Calculated properties

r²SCAN gives Cd3I5 (C2/m) (temperature: 300, carriers: holes, doping: 19) a second-best-axis μp at 300 K computed with AMSET of 0.0 cm²/Vs, a polar optical phonon (POP) fraction of intrinsic hole scattering at 300 K of 83 %, a hole POP scattering rate at 300 K (undoped crystal) of 735.0 per ps, an AMSET carrier mobility at a p-type doping level of 10¹⁹ cm⁻³ and T = 300 K of 0.0 cm²/Vs, an AMSET electrical conductivity at 300 K for a hole concentration of 10¹⁹ cm⁻³ of 1 S/cm and a peak thermoelectric power factor (PF) for holes along the most favorable axis calculated with AMSET at 300 K of 2.6 μW/(cm K²).

r²SCAN predicts that AgAuSc2O4 (P2/m) (temperature: 300, carriers: holes, doping: 19) has a second-best-axis μp at 300 K computed with AMSET of 55 cm²/Vs, a polar optical phonon (POP) fraction of intrinsic hole scattering at 300 K of 91 %, a hole POP scattering rate at 300 K (undoped crystal) of 33.0 per ps, an AMSET carrier mobility at a p-type doping level of 10¹⁹ cm⁻³ and T = 300 K of 56 cm²/Vs, an AMSET electrical conductivity at 300 K for a hole concentration of 10¹⁹ cm⁻³ of 90 S/cm and a p-type power factor anisotropy at 300 K (AMSET, best-axis peak over worst-axis value at the same doping) of 10.3.